First-principles data

## 4H-SiC (space group P63mc), B on C's site next to O on C's site, in its lowest form at each charge
r2SCAN results
remark: not checked against measurements
relaxation volume of the defect with charge +1, electron chemical potential at the VBM: 4.0 Å³
charge-state +1 relaxation volume, Fermi level pinned to the conduction band edge: 4.3 Å³
formation energy shift per percent of tensile biaxial (001) strain, q = +1, at EF = EV: -107 meV/%
dE_f/dε for uniaxial stress ∥ [100] (ε > 0 in tension, q = +1, EF = E_VBM, min. over orientations): -46 meV/%
max ∂E_form/∂ε for [100] uniaxial stress, tension positive, maximum taken over orientations, charge state q = +1, εF = VBM: -35 meV/%

## monoclinic hafnia, C interstitial defect, minimum-energy geometry along the jump path
HSE06 results
remark: a rival form or path lies close; not checked against measurements
relaxation volume of the defect with charge +4, electron chemical potential at the VBM: 15.2 Å³
charge-state +4 relaxation volume, Fermi level pinned to the conduction band edge: 15.5 Å³